Computed values

| Crystal | Symmetry | Theory | Result |
|---|---|---|---|
| FeWP₂O₈ | P2₁/m | r²SCAN+U | average on-site plus induced spin moment μ_s per Fe 4 Bohr magnetons; average on-site plus induced spin moment μ_s per W 2 Bohr magnetons |
| Cs2VCl4F2 | C2/m | r²SCAN+U+rVV10 | average on-site plus induced spin moment μ_s per V 1 Bohr magnetons |
| V6MnRh | Amm2 | r2SCAN | average on-site plus induced spin moment μ_s per Mn 1.12 Bohr magnetons |
| Sr2CeRhO6 | P21/c | r2SCAN | average on-site plus induced spin moment μ_s per Rh 1 Bohr magnetons |
| CoTi₅As₂ | I4/mcm | r2SCAN | average on-site plus induced spin moment μ_s per Co 1.77 Bohr magnetons |
| NpGdO₅ | C2/c | r2SCAN | average on-site plus induced spin moment μ_s per Gd 7 Bohr magnetons |
| TiFe2Al5 | I4/mmm | r2SCAN | average on-site plus induced spin moment μ_s per Fe 2.21 Bohr magnetons |
| SnCrNaSe₄ | Pm | r²SCAN+rVV10 | average on-site plus induced spin moment μ_s per Cr 3 Bohr magnetons |